First-principles data

At the rev-vdW-DF2 level, the reaction HCOOH* → COOH* + H* on Rh(111) precovered with 2.5 Me-amd per nm² (1.57 nm² cell, Me-amd: N,N'-dimethylacetamidinate) (remark: the barrier may be too high, as the path starts above the reactants' lowest state) shows a C-H separation at the saddle point for the dissociating bond of 1.17 Å, an absolute value of the transition-state imaginary frequency, frozen slab of 280 1/cm, a q_Bader(ads) at the TS of -0.30 e and an E_ZPE(TS) − E_ZPE(IS) of -0.05 eV.

According to rev-vdW-DF2, the reaction IrCp(CO)2* → Ir(cyclo[CCHCHCHCH])(CO)2* + H* on Ir(111) precovered with 5.6 CO per nm² (1.61 nm² cell) has a C-H separation at the saddle point for the dissociating bond of 1.52 Å, an absolute value of the transition-state imaginary frequency, frozen slab of 642 1/cm, a q_Bader(ads) at the TS of -0.06 e and an E_ZPE(TS) − E_ZPE(IS) of -0.14 eV.

According to rev-vdW-DF2, H atom transfer from adsorbed CH2NH to the Al-terminated NiAl(100) surface, leaving CHNH* has a C-H separation at the saddle point for the dissociating bond of 1.60 Å, an absolute value of the transition-state imaginary frequency, frozen slab of 700 1/cm, a q_Bader(ads) at the TS of -1.59 e and an E_ZPE(TS) − E_ZPE(IS) of -0.16 eV.

At the rev-vdW-DF2 level, the reaction Ni(Me-amd)2* → Ni(CH3NC(CH3)NCH2)(Me-amd)* + H* on Ni/Si-terminated NiSi(111) precovered with 3.9 I per nm² (1.54 nm² cell, Me-amd: N,N'-dimethylacetamidinate) (remark: the barrier may be far too high, as the path may not begin at the reactant's lowest pose; the layer rearranges into a higher form than its reference, and a lower one may exist) shows a C-H separation at the saddle point for the dissociating bond of 1.67 Å, an absolute value of the transition-state imaginary frequency, frozen slab of 874 1/cm, a q_Bader(ads) at the TS of -1.54 e and an E_ZPE(TS) − E_ZPE(IS) of -0.15 eV.